First-principles data

We ran optB88-vdW//r²SCAN+rVV10 on bis(ethylcyclopentadienyl)ruthenium adsorbed on a full inhibitor layer of butanethiol (bound by BuSH → C4H9S* + ½ H2; 5.9 per nm²), less one molecule per cell, on bare Cu(100) (1.01 nm² cell) (remark: not checked against measurements; crowded by its periodic images; the reference layer relaxed to a lower form) and found that its E_ads of the molecule (negative = bound) is -0.95 eV.
We ran optB88-vdW//r²SCAN+rVV10 on bis(cyclopentadienyl)dimethylhafnium adsorbed on a full inhibitor layer of aniline (bound by aniline → C6H6N* + ½ H2; 1.9 per nm²), less one molecule per cell, on Ru(0001) (clean surface) (supercell area of 1.57 nm²) (remark: not checked against measurements) and found that its E_ads of the molecule (negative = bound) is -1.26 eV.